DFT results

[r2SCAN] A15 Nb3Si (No. 223): electronic density of states near the Fermi level (within about 0.4 eV) = 1.032 states/eV per atom